DFT results

Within r2SCAN, Sn3Y10Te3 in P-62m is found to have an E_f of -1.0 eV atom⁻¹.
Within r2SCAN+rVV10, from the Fermi surface, Y2Ir2Sn in C2/c is found to have a direction-averaged plasma frequency of 2.60 eV.